compound, symmetry, functional, remark, "E_mix (ref. BaPbHf2O6 and BaPbZr2O6, both Fm-3m) [meV atom⁻¹]"
BaPbHfZrO6, "F-43m, cubic", SCAN, doubtful: it includes the strain energy of another functional's geometry, -0.442